DFT results

- aluminum antimonide(110) slab, 17.6 Å film: PBE average nearest-neighbour interatomic distance 2.688 Å, slab thickness d between the centres of the outermost atoms 15.96 Å, closest atom–atom distance 2.666 Å
- orthorhombic platinum silicide(010) slab (#62), 5.5 Å film: PBE average nearest-neighbour interatomic distance 2.396 Å, slab thickness d between the centres of the outermost atoms 3.487 Å, closest atom–atom distance 2.383 Å
- tantalum nitride(10-10) slab (#194), 10.1 Å film: PBE average nearest-neighbour interatomic distance 2.174 Å, slab thickness d between the centres of the outermost atoms 8.959 Å, closest atom–atom distance 2.135 Å
- NiCo2Si6(100) slab (#139), 5.6 Å film: PBEsol average nearest-neighbour interatomic distance 2.285 Å, slab thickness d between the centres of the outermost atoms 3.757 Å, closest atom–atom distance 2.267 Å
- BaScGa8 (C2/m), (010) surface, 4.6 Å film: PBEsol average nearest-neighbour interatomic distance 2.662 Å, slab thickness d between the centres of the outermost atoms 3.145 Å, closest atom–atom distance 2.498 Å
- MoTaN2, (10-10)-cut slab, about 8 Å thick, with P for the outermost N: PBE average nearest-neighbour interatomic distance 2.201 Å, out-of-plane distance between the outermost atoms 7.921 Å, nearest-neighbour distance from a substitution site to the rest of the slab 2.535 Å
- rock-salt ZrN (Fm-3m), (001) surface, 13.8 Å film: PBE average nearest-neighbour interatomic distance 2.238 Å, slab thickness d between the centres of the outermost atoms 11.58 Å, closest atom–atom distance 2.142 Å
- SnInPt(010) slab (#59), 6.8 Å film: PBEsol average nearest-neighbour interatomic distance 2.721 Å, slab thickness d between the centres of the outermost atoms 4.840 Å, closest atom–atom distance 2.651 Å
- copper metasilicate (#51), two-dimensional crystal, 1 layer: PBE+D3(BJ) (remark: not the ground state) average nearest-neighbour interatomic distance 1.709 Å, out-of-plane distance between the outermost atoms 6.139 Å, unit-cell edge length a 2.843 Å, cell parameter along the b axis 6.704 Å
- Au3CuSn4 (C2/m), (100) surface, 11.0 Å film: PBE average nearest-neighbour interatomic distance 2.691 Å, slab thickness d between the centres of the outermost atoms 10.38 Å, closest atom–atom distance 2.612 Å
- WVSi4(110) slab (#12), 8.8 Å film: r2SCAN average nearest-neighbour interatomic distance 2.509 Å, slab thickness d between the centres of the outermost atoms 7.613 Å, closest atom–atom distance 2.455 Å
- HfTiSi2 (Pmc21), (010) surface, 10.3 Å film: PBE average nearest-neighbour interatomic distance 2.516 Å, slab thickness d between the centres of the outermost atoms 9.333 Å, closest atom–atom distance 2.388 Å
- TaHfC2(11-20) slab (#166), 4.8 Å film: PBEsol average nearest-neighbour interatomic distance 2.174 Å, slab thickness d between the centres of the outermost atoms 3.183 Å, closest atom–atom distance 2.139 Å
- MoN (P63/mmc), (11-20) surface, 4.2 Å film: LDA average nearest-neighbour interatomic distance 2.044 Å, slab thickness d between the centres of the outermost atoms 2.673 Å, closest atom–atom distance 2.017 Å
- NbTiB2(010) slab (#38), 4.9 Å film: PBE average nearest-neighbour interatomic distance 2.038 Å, slab thickness d between the centres of the outermost atoms 3.151 Å, closest atom–atom distance 1.742 Å
- InAgAu3(11-20) slab (#156), 4.6 Å film: PBE average nearest-neighbour interatomic distance 2.797 Å, slab thickness d between the centres of the outermost atoms 2.790 Å, closest atom–atom distance 2.775 Å